Calculated properties

According to DFT-PBEsol, WSr2O5 (C2/m) has an average volume per atom of 17.2 Å3/atom.

At the DFT-PBEsol level, Fe3CoB4 (Pm) shows a formation energy per atom of -0.45 eV per atom.

According to AM05, TiBiO3 (R3m) has a DOS near EF (about ±0.2 eV) of 0.645 states/eV per atom.

According to DFT (r2SCAN), W2GaCuO8 (C2/c) (-1% (100) biaxial strain) has a longest W–X distance (X = first-shell neighbor) of 2.175 Å and a lattice strain Δd/d0 of the (100) planes of 1.009 %.

At the DFT-PBEsol level, BaPbO3 (Imma) (started as C2/m) shows a formation energy per atom of -1.79 eV per atom.

At the DFT-PBEsol level, Ni2GeSi (P2_1/m) (-1% (001) biaxial strain) shows a DOS near EF (about ±0.4 eV) of 0.293 states/eV per atom, an E_strain of 2.566 meV per atom and a ⟨σ∥⟩ (tension positive) of -2.951 GPa.

According to MACE-MPA-0 (machine-learned potential), Pb4AuNi (I422) has an elastic stiffness c44 of 11.98 GPa.

According to DFT-PBEsol, HgZnPI (Pmm2) (+1% biaxial strain in the (001) plane) has an electron effective mass m* of 0.15 m_0.

According to DFT-PBE, HfTiC2 (R3m) has a formation energy per atom of -0.24 eV per atom.

At the SevenNet-l3i5 (machine-learned potential) level, Co6TaNb (P4/mmm) shows a bulk elastic modulus of 232 GPa.

At the PET-OMAD-S+D3(BJ) (machine-learned potential) level, Ga2SbBr (Cm) shows an average volume per atom of 25.6 Å3/atom.

According to DFT-PBE, Fe8Lu2Si (Amm2) has an average volume per atom of 14.3 Å3/atom.

According to DFT-PBEsol, Si2GeSn (P3m1) (-1.5% (0001) biaxial strain) has a DOS near EF (about ±0.2 eV) of 0.253 states/eV per atom, an E_strain of 4.430 meV per atom and a ⟨σ∥⟩ (tension positive) of -1.889 GPa.

According to HSE06@PBE, Sn5MgO6 (P4mm) (-1.2% (001) biaxial strain) has a computed band gap of 0.74 eV.

At the PET-OMAD-S (machine-learned potential) level, Nb3Ag2S6Te (Amm2) (+3% (001) biaxial strain) shows an E_strain of 17.54 meV per atom and a ⟨σ∥⟩ (tension positive) of 4.635 GPa.

According to hybrid DFT (HSE06), Li2Se (Fm-3m) (at 4 GPa) has a computed min. direct gap of 4.928 eV.

At the DFT-PBE level, Y3LaSi6N8O6 (Cm) shows a computed band gap of 2.87 eV.

At the MEAM (force field) level, D019 AlTi3 (remark: without LO-TO splitting) shows a highest Γ-point phonon frequency of 363 cm⁻¹.

At the optB88-vdW level, AlGa5P6 (Cm) (+1% (001) biaxial strain) shows a computed band gap of 1.49 eV.

At the hybrid DFT (HSE06) level, ZnMgO2 (Cm) shows a computed band gap of 3.55 eV. Measurements on Mg0.5Zn0.5O (alloy) find a band gap of 4.5 eV (film, metastable solid solution).

At the AM05 level, Mg2Pb (Fm-3m) (on the lattice of Mg2Sn) shows a bulk elastic modulus of 48 GPa. Measurements on unstrained Mg2Pb (Fm-3m) find a bulk modulus of 38.6 GPa (Voigt average from measured stiffnesses).

According to DFT-PBE, SnC (R3m) (-1.5% (0001) biaxial strain) has an electron effective mass m* of 0.08 m_0.

According to GLLB-SC, cubic BaCl2 ([001] axis strained uniaxially by +1.5%) has a computed band gap of 9.62 eV.

At the PBE+D3(BJ) level, TaSe2 (P6_3/mmc) shows a ρλ product along [001] of 85.95 10⁻¹⁶ Ω m².